First-principles data

| crystal | system | method | remark | initial-state O 1s core-level shift (CLS) from the mean O binding energy in the defect-free film [eV] | initial-state O 1s core-level binding energy shift relative to the same atom in the defect-free structure [eV] |
|---|---|---|---|---|---|
| underdense amorphous InGaZnO$_4$ of density 5.24 g/cm³ | O atom (bonded to 2 In and 2 Zn; 3.97 Å from the defect) at an O vacancy (charge 0; the missing O was bonded to 1 Ga and 2 Zn; nearest metals Ga at 1.6 Å, Zn at 1.7 Å, Zn at 2.1 Å, Zn at 2.9 Å and Ga at 3.0 Å) | r2SCAN | not checked against measurements; a learned potential made the glass; includes a lasting rearrangement of the glass; with the core hole its sign may differ | -0.32 | 0.13 |